First-principles data

r2SCAN+rVV10 run on rs-Al0.75Sc0.25N with 2.08 cation% Mg and 2.08 cation% Hf, relaxed lattice parameters and positions (zero stress), one Al34Sc12HfMgN48 SQS, no configurational averaging finished: Hf effective coordination number = 5.9, mean bond length at Hf sites = 2.130 Å, N effective coordination number = 5.8, mean bond length at N sites = 2.084 Å
r2SCAN+rVV10 run on non-polar orthorhombic (Pbcn) Hf0.5Zr0.5O2 with N on 1.56% of the anion sites and F on 1.56% of the anion sites, relaxed lattice parameters and positions (zero stress), one Hf16Zr16O62NF SQS, no configurational averaging finished: Hf effective coordination number = 5.8, mean bond length at Hf sites = 2.083 Å, Zr effective coordination number = 5.7, mean bond length at Zr sites = 2.095 Å, O effective coordination number = 2.9, mean bond length at O sites = 2.088 Å